Simulation summary

Calculations on the reaction CHCHCCHCHO* → CCHCCHCHO* + H* on Ru(0001) with r2SCAN+rVV10//rev-vdW-DF2 (remark: the same calculation in rev-vdW-DF2 missed its lab check) yield an activation barrier from the adsorbed reactant of 0.36 eV.